[r²SCAN+rVV10] Au/Pt(100) (single adatom): energy change on swapping places with a surface atom = 0.348 eV
[rev-vdW-DF2 on r²SCAN+rVV10 geometries] amorphous HfO2, reaction Hf-O + H2S → Hf-SH + H-O of one molecule with one Hf-O bond, at one 2.12 Å bond picked for a low transition state, with the attacked Hf bonded to 7 O, and the leaving O to 3 Hf at angles of 103° and 141° to the bond (remark: not checked against measurements; a learned potential made the glass; other bonds change too; the search is unsure in glasses with a metal): ΔE(free molecule + empty glass → pre-reaction complex) = 0.47 eV
[transition-state theory with Eckart tunneling on ωB97M-V//ωB97X-D3(BJ)] gas-phase reaction SiH2Cl2 + HBr → SiHBrCl2 + H2 (remark: this method missed its lab check on rates): log₁₀[k∞(100 °C)/(cm³ molec⁻¹ s⁻¹)] = -34.4, log₁₀[k∞(200 °C)/(cm³ molec⁻¹ s⁻¹)] = -29.8, log₁₀[k∞(300 °C)/(cm³ molec⁻¹ s⁻¹)] = -26.8, log₁₀[k∞(400 °C)/(cm³ molec⁻¹ s⁻¹)] = -24.7
[rev-vdW-DF2//r²SCAN+rVV10] I-adsorbed Al(100) (θ = 3.1 I/nm², initially adsorbate-free surface), reaction I(g) → I(surface), cell area 1.27 nm² (remark: r2SCAN+rVV10 missed its lab check; a rebuilt layer, which a real surface needn't reach): average reaction energy from zero to this coverage = -2.54 eV